{"compound": "hcp-Hf symmetric tilt GB, GB plane (10-11), tilt axis [1-210]", "method": "PBEsol", "remark": "not checked against measurements", "work of separation [J/m²]": 3.72}
{"compound": "[11-2] symmetric tilt Σ25(534) grain boundary in fcc-Rh", "method": "RPBE", "remark": "not checked against measurements", "work of separation [J/m²]": 2.90}
{"compound": "Σ = 17 [1-10] symmetrical tilt boundary on the (334) plane of b.c.c. Nb", "method": "PBEsol", "remark": "not checked against measurements", "work of separation [J/m²]": 4.12}
{"compound": "bcc W(110)/Si/bcc W(110) junction with 7 Si atoms per nm²", "system": "from bottom to top, no twist between close-packed directions", "method": "RPBE", "remark": "the same calculation in r2SCAN missed its lab check; an idealized interface; the parted faces rebuild; a lower structure may exist", "work of separation (at the weakest cut) [J/m²]": 4.63}
{"compound": "β-Ga2O3 (-111)-TB", "method": "HSE06", "remark": "not checked against measurements; the cut leaves faces that lie above the crystal's plain ones", "work of separation [J/m²]": 1.74}
{"compound": "the (11-22) twin boundary in WC-type WC", "method": "RPBE", "remark": "not checked against measurements", "work of separation [J/m²]": 4.16}
{"compound": "the (31-42) twin boundary in WC-type MoP", "method": "PBEsol", "remark": "not checked against measurements", "work of separation [J/m²]": 3.18}
{"compound": "the Σ59 (7-13)[11-2] symmetric tilt grain boundary in rock-salt TaC", "method": "r2SCAN", "remark": "not checked against measurements", "work of separation [J/m²]": 3.05}
{"compound": "(323) twin grain boundary of β-Sn", "method": "r2SCAN", "remark": "not checked against measurements; r2SCAN puts another bulk phase lower; a lower structure may exist; may depend on the cell's size; the boundary is a wide layer", "work of separation [J/m²]": 0.76}
{"compound": "Σ19 [-111] symmetric tilt boundary on (532) planes in face-centered cubic Au", "method": "RPBE", "remark": "not checked against measurements", "work of separation [J/m²]": 0.95}
{"compound": "hcp Ru(0001) / 7.3 C atoms per nm² / CsCl-type NiAl(110) junction", "system": "from bottom to top, 13:7 cell coincidence, strain no more than 1.1%, close-packed rows aligned", "method": "RPBE", "remark": "the same calculation in r2SCAN missed its lab check; an idealized interface; the parted faces rebuild; a lower structure may exist", "work of separation (at the weakest cut) [J/m²]": 2.86}
{"compound": "Σ5 (310)[001] symmetric tilt grain boundary in CsCl-type NiAl", "method": "r2SCAN", "remark": "not checked against measurements", "work of separation [J/m²]": 3.52}
{"compound": "the Σ83 (119)[1-10] symmetric tilt grain boundary in rock-salt HfN", "method": "RPBE", "remark": "not checked against measurements; the cut leaves faces that lie above the crystal's plain ones; may depend on the cell's size", "work of separation [J/m²]": 1.80}
{"compound": "fcc Cu(111)/Cu(111) interface with 7.5 × 10¹⁴ C atoms/cm² between the two sides", "system": "bottom-up stacking order, aligned close-packed rows, the two electrodes twinned with respect to each other", "method": "r2SCAN", "remark": "this method missed its lab check; an idealized interface; a lower structure may exist", "work of separation (at the weakest cut) [J/m²]": 2.40}
{"compound": "Σ5 (310)[001] symmetric tilt grain boundary in bcc Mo", "method": "PBEsol", "remark": "not checked against measurements", "work of separation [J/m²]": 5.16}
{"compound": "Σ75 (7-51)[11-2] symmetric tilt grain boundary in fcc Ir", "method": "RPBE", "remark": "not checked against measurements", "work of separation [J/m²]": 3.80}
{"compound": "CsCl-type RuAl(110)–Cl–CsCl-type RuAl(110) junction with 7.9 Cl atoms per nm²", "system": "from bottom to top, no twist between close-packed directions", "method": "PBEsol", "remark": "the same calculation in r2SCAN missed its lab check; an idealized interface", "work of separation (at the weakest cut) [J/m²]": 0.50}
{"compound": "Σ51 (117)[1-10] symmetric tilt grain boundary in diamond-cubic C", "method": "HSE06", "remark": "not checked against measurements; a lower structure may exist; may not be converged", "work of separation [J/m²]": 7.38}
{"compound": "monoclinic HfO2 with a (121) twin boundary", "method": "HSE06", "remark": "not checked against measurements", "work of separation [J/m²]": 1.88}
{"compound": "Σ41 (910)[001] symmetric tilt grain boundary in bcc Ta", "method": "PBEsol", "remark": "not checked against measurements; a lower structure may exist", "work of separation [J/m²]": 4.66}
{"compound": "Σ9 (111)/(-1-15)[1-10] asymmetric tilt grain boundary in fluorite NiSi2", "method": "PBEsol", "remark": "not checked against measurements; a lower structure may exist", "work of separation [J/m²]": 2.23}
{"compound": "(510) symmetric tilt boundary with a Σ13 misorientation about [001] in face-centred cubic Ag", "method": "r2SCAN", "remark": "not checked against measurements", "work of separation [J/m²]": 1.60}
{"compound": "Σ3 (110)/(114)[1-10] asymmetric tilt grain boundary in CsCl-type IrAl", "method": "r2SCAN", "remark": "not checked against measurements", "work of separation [J/m²]": 3.35}
{"compound": "(11-27) twin interface in TaN (WC type)", "method": "RPBE", "remark": "not checked against measurements", "work of separation [J/m²]": 3.29}
{"compound": "the bcc W(110) / 7 O atoms per nm² / fcc Cu(111) junction", "system": "listed from the bottom up, matched at 14:18 surface cells, strained by up to 1.3%, each crystal's close-packed rows turned from the last one's by 6°", "method": "r2SCAN", "remark": "this method missed its lab check; an idealized interface", "work of separation (at the weakest cut) [J/m²]": 1.96}
{"compound": "layer of fluorine (11.3 atoms/nm²) sandwiched between two (110) surfaces of C11b-type MoSi2", "system": "from bottom to top, no twist between close-packed directions", "method": "r2SCAN", "remark": "this method missed its lab check; an idealized interface; the parted faces rebuild", "work of separation (at the weakest cut) [J/m²]": 0.36}
{"compound": "the bcc Mo(110) / 7.1 F atoms per nm² / bcc W(110) junction", "system": "listed from the bottom up, strained by up to 0.3%, close-packed rows parallel", "method": "RPBE", "remark": "the same calculation in r2SCAN missed its lab check; an idealized interface", "work of separation (at the weakest cut) [J/m²]": 1.52}
{"compound": "the Σ19 (331)[1-10] symmetric tilt grain boundary in diamond-cubic Si", "method": "PBEsol", "remark": "not checked against measurements", "work of separation [J/m²]": 3.06}
{"compound": "Σ3 (552)/(112)[1-10] asymmetric tilt grain boundary in CsCl-type RhAl", "method": "r2SCAN", "remark": "not checked against measurements", "work of separation [J/m²]": 3.16}
{"compound": "Σ59(7-13)[11-2] symmetrical tilt boundary in an fcc Al bicrystal", "method": "RPBE", "remark": "not checked against measurements", "work of separation [J/m²]": 1.38}
{"compound": "Σ = 25 [001] symmetrical tilt boundary with a (710) boundary plane in b.c.c. iron", "method": "RPBE", "remark": "not checked against measurements", "work of separation [J/m²]": 3.36}
{"compound": "interface between two Si-terminated fluorite CoSi2(111) slabs with 8.2 interfacial Cl atoms per nm²", "system": "bottom-to-top order, close-packed directions parallel, both leads aligned", "method": "PBEsol", "remark": "the same calculation in r2SCAN missed its lab check; an idealized interface; a small or negative work is unsure; a lower structure may exist", "work of separation (at the weakest cut) [J/m²]": 0.05}